monoclinic ZrO2 (space group P21/c), Fe on Zr's site, net spin 6 μB at charge +2 and 5 μB at charge +1 | HSE (remark: such values missed their lab check) | effective phonon frequency ħΩ for charge state +2 in the +2/+1 configuration coordinate diagram 34 meV | Franck–Condon relaxation energy in charge state +1 after a vertical transition from charge state +2 1.20 eV | electron–phonon coupling strength (Huang–Rhys factor) in charge state +1, from the geometry of charge state +2 27 | effective phonon frequency ħΩ for charge state +1 in the +2/+1 configuration coordinate diagram 38 meV | luminescence band width at 0 K for capture of an electron by the defect with charge +2 0.54 eV